When TaN [P63/mmc] is calculated with MACE-MPA-0 (machine-learned potential), the ΔE (vs. P6̄2m phase) is 33.38 meV per atom.